Simulation summary

We ran CHGNet 0.3.0 (machine-learned potential) on the (010) surface of MgZnO2 (Pmc21) (11.2 Å film) and found that its surface energy γ is 1.13 J/m².
We ran GGA-PBE on a (11-20)-oriented surface of TiAlO3 (R-3) (9.9 Å film) and found that its surface energy γ is 1.33 J/m².
We ran PET-OMat-S (machine-learned potential) on the (110) surface of rock-salt ZnO (Fm-3m) (9.2 Å film) and found that its surface energy γ is 1.36 J/m².
When a (100)-oriented surface of TiZr (Pmmn) (6.1 Å film) is calculated with PET-MAD-S 1.6 (machine-learned potential), the surface energy γ is 1.89 J/m².
We ran GGA-PBEsol on a (100)-oriented surface of InAlN2 (Pna21) (11.4 Å film) and found that its surface energy γ is 1.78 J/m².
When a (100)-oriented surface of WIrO4 (Cmmm) (6.5 Å film) is calculated with CHGNet 0.3.0 (machine-learned potential), the surface energy γ is 0.87 J/m².
When the (100) surface of AlVO4 (I-4m2) (3.7 Å film) is calculated with PET-OMat-S (machine-learned potential), the surface energy γ is 0.33 J/m².
Experiment gives Fe (Im-3m) a mean surface energy of 1.95 J/m². We ran MACE-MPA-0 (machine-learned potential) on the (001) surface of bcc Fe (Im-3m) (9.9 Å film) and found that its surface energy γ is 2.50 J/m².
We ran MACE-MPA-0 (machine-learned potential) on a (110)-oriented surface of Ru2Pt2NiAl5 (P4mm) (4.4 Å film) and found that its surface energy γ is 1.64 J/m².
When a (100)-oriented surface of ScVGe2 (Pmn21) (5.6 Å film) is calculated with LDA (remark: doubtful: it includes the strain energy of another functional's geometry), the surface energy γ is 1.55 J/m².
We ran PET-OMat-S (machine-learned potential) on a (010)-oriented surface of In3PAs2 (Imm2) (19.2 Å film) and found that its surface energy γ is 0.45 J/m².
When the (11-20) surface of Hg3SSeTe (P3m1) (8.9 Å film) is calculated with PBE+D3(BJ) (remark: doubtful: it includes the strain energy of another functional's geometry), the surface energy γ is 0.24 J/m².
We ran GGA-PBEsol on a (001)-oriented surface of IrCoSi2 (P21) (13.7 Å film) and found that its surface energy γ is 1.82 J/m².
We ran MACE-MPA-0 (machine-learned potential) on the (100) surface of Ti2CO2 (I-4m2) (6.5 Å film) and found that its surface energy γ is 0.14 J/m².
When the (100) surface of Hf2Mo2CN (Cmmm) (3.5 Å film) is calculated with GGA-PBE (remark: doubtful: it includes the strain energy of another functional's geometry), the surface energy γ is 2.20 J/m².
As measured, Al2O3 (phase not stated) has a mean surface energy of 0.905 J/m² (face). We ran SevenNet-0 (machine-learned potential) on a (100)-oriented surface of theta-Al2O3 (C2/m) (5.7 Å film) and found that its surface energy γ is 0.55 J/m².
When a (11-20)-oriented surface of Cd2SSe (R3m) (4.2 Å film) is calculated with GGA-PBEsol, the surface energy γ is 0.31 J/m².
We ran GGA-PBE on a (10-10)-oriented surface of Zr2TiN3 (P-3m1) (8.2 Å film) (remark: doubtful: it includes the strain energy of another functional's geometry) and found that its surface energy γ is 2.63 J/m².
When the (010) surface of Ga3AlAs4 (Cm) (10.2 Å film) is calculated with PET-OMat-S (machine-learned potential), the surface energy γ is 0.52 J/m².
We ran LAK on the (010) surface of Ta2O5 (Cmmm) (19.7 Å film) (remark: doubtful: it includes the strain energy of another functional's geometry) and found that its surface energy γ is 0.80 J/m².
We ran PBE+D3(BJ) on a (11-20)-oriented surface of hexagonal CdTe (11.6 Å film) (remark: doubtful: it includes the strain energy of another functional's geometry) and found that its surface energy γ is 0.33 J/m².
When a (010)-oriented surface of PbSO3 (P21/m) (8.0 Å film) is calculated with r2SCAN+rVV10 (remark: doubtful: it includes the strain energy of another functional's geometry), the surface energy γ is 0.64 J/m².
When a (001)-oriented surface of AgReO4 (I41/a) (14.5 Å film) is calculated with BLYP (remark: doubtful: it includes the strain energy of another functional's geometry), the surface energy γ is 0.07 J/m².
When a (11-20)-oriented surface of La2NiSi3 (P-6m2) (6.0 Å film) is calculated with GGA-PBE (remark: doubtful: it includes the strain energy of another functional's geometry), the surface energy γ is 1.09 J/m².